First-principles data

| Formula | Case | Method | Remark | Energy of the transition state relative to the gas-phase reactant [eV] |
|---|---|---|---|---|
| surface reaction CH$_3$CH(CH$_3$)OH* → CH$_3$CH(CH$_2$)OH* + H* over Ru(0001) at a chd coverage of 1.9 per nm² | 1.59 nm² cell, chd: 1,3-cyclohexadiene | RPBE//rev-vdW-DF2 | any barrier to entering the layer is left out | 1.37 |